First-principles data

PET-OMat-S (machine-learned potential) run on CoSbS (cobalt sulfoantimonide) (P213, No. 198), neutral Co vacancy (VCo), 24-atom supercell, elemental reference states finished: defect formation energy = 1.91 eV
LAK run on alpha-sodium metaaluminate (R-3m, No. 166), neutral Al vacancy (VAl), +1.2% biaxial strain in the (0001) plane of the ordered structure, 28-atom supercell, referenced to the pure elements (remark: doubtful: it includes the strain energy of another functional's geometry) finished: defect formation energy = 11.95 eV
rev-vdW-DF2 run on zirconium sulfocarbide MAX phase (P63/mmc, No. 194), neutral C vacancy (VC), 32-atom supercell, elemental reference states (remark: doubtful: it includes the strain energy of another functional's geometry) finished: defect formation energy = 3.31 eV
PBE run on CdZnO2 (P3m1, No. 156), neutral Cd self-interstitial (Cd_i), 36-atom supercell, elemental reference states (remark: doubtful: it includes the strain energy of another functional's geometry) finished: defect formation energy = 2.64 eV
optB86b-vdW run on orthorhombic InS (Pnnm), neutral In vacancy, 32-atom cell, In-rich (remark: doubtful: it includes the strain energy of another functional's geometry) finished: defect formation energy = 3.25 eV
AM05 run on AuCu3-type ScIn3 (Pm-3m, No. 221), neutral In vacancy (VIn), Sc-rich limit, 32-atom supercell (remark: doubtful: it includes the strain energy of another functional's geometry) finished: defect formation energy = 0.23 eV
MACE-MPA-0+D3(BJ) (machine-learned potential) run on CaF2 (calcium difluoride) (I4/mmm, No. 139), neutral F self-interstitial (F_i), biaxially strained by +1.5% in the (001) plane, supercell of 24 atoms, calcium-rich finished: defect formation energy = 5.47 eV
PBE run on Mn2SeTe (Cm), neutral Te vacancy, 32-atom cell, from the pure elements (remark: doubtful: the cell, or its vacuum, may be too small for this result) finished: defect formation energy = 2.49 eV
MACE-MPA-0 (machine-learned potential) run on SnSi4C5 (P3m1, No. 156), neutral Sn on the C site (SnC) (site 5 of 5), 30-atom supercell, elemental reference states finished: defect formation energy = 6.52 eV
MACE-MPA-0 (machine-learned potential) run on SnTe2 (I41/amd), neutral Sn-on-Te antisite, 24-atom cell, Te-rich finished: defect formation energy = 0.12 eV
MACE-MPA-0 (machine-learned potential) run on Cu3Ge (tricopper germanide) (P-6m2, No. 187), neutral Cu vacancy (VCu) (next to 12 Cu), Cu-rich limit, 36-atom supercell finished: defect formation energy = 1.26 eV
PET-OMat-S (machine-learned potential) run on B82-Zr2Al (P63/mmc, No. 194), neutral Al vacancy (VAl), Zr-rich limit, 36-atom supercell finished: defect formation energy = 1.65 eV
MACE-MPA-0 (machine-learned potential) run on ScAu3 (P63/mmc, No. 194), neutral Au on the Sc site (AuSc), Au-rich limit, 24-atom supercell finished: defect formation energy = -0.07 eV
PBEsol run on LaYNb2O8 (C2, No. 5), neutral Nb vacancy (VNb) (site 2 of 2), 24-atom supercell, elemental reference states finished: defect formation energy = 12.67 eV
PET-MAD-S 1.6 (machine-learned potential) run on GeSi9 (P1, No. 1), neutral Si vacancy (VSi) (site 5 of 9), Ge-rich limit, 30-atom supercell finished: defect formation energy = 3.83 eV
SevenNet-l3i5 (machine-learned potential) run on MoP (molybdenum monophosphide) (P3m1, No. 156), neutral P self-interstitial (P_i), P-rich limit, 36-atom supercell finished: defect formation energy = 3.60 eV
PBE run on Ti4Si3Ge (Fmmm, No. 69), neutral Ti vacancy (VTi) (site 1 of 2), 32-atom supercell, elemental reference states finished: defect formation energy = 1.62 eV
r2SCAN+SOC run on LaYPd5Zn5 (P3m1), neutral Zn-on-Pd antisite (next to 3 La, 3 Pd and 6 Zn), 36-atom cell, from the pure elements (remark: doubtful: it includes the strain energy of another functional's geometry) finished: defect formation energy = 0.78 eV
PBEsol run on graphite (carbon) (P63/mmc, No. 194), neutral monovacancy (VC) (site 2 of 2), referenced to the elemental phases, 48 atoms per supercell, biaxial ε∥ = +3% in (0001) (remark: doubtful: it includes the strain energy of another functional's geometry) finished: defect formation energy = 8.32 eV
MACE-MPA-0 (machine-learned potential) run on Zr4InAlN2 (P-6m2, No. 187), neutral Al on the In site (AlIn), referenced to the elemental phases, 32 atoms per supercell, biaxial ε∥ = -2% in (0001) finished: defect formation energy = 0.02 eV
r2SCAN run on NbWSe4 (P-6m2, No. 187), neutral W vacancy (VW), 24-atom supercell, elemental reference states (remark: doubtful: it includes the strain energy of another functional's geometry) finished: defect formation energy = 4.63 eV
PBE+D3(BJ) run on Ge3N4 (germanium(IV) nitride) (I-43d, No. 220), neutral Ge vacancy (VGe), Ge-rich limit, 28-atom supercell (remark: doubtful: it includes the strain energy of another functional's geometry) finished: defect formation energy = 7.40 eV
PET-OMat-S (machine-learned potential) run on Heusler LiPd2Ga, neutral Pd vacancy (VPd), 32-atom supercell, elemental reference states finished: defect formation energy = 1.43 eV
r2SCAN run on Hf2GaSb3 (P-4m2, No. 115), neutral Hf vacancy (VHf), 24-atom supercell, elemental reference states finished: defect formation energy = 3.26 eV